Calculated properties

r²SCAN predicts that Sc3Ni4Si4 [Immm] has a V/N of 14.1 Å³ per atom.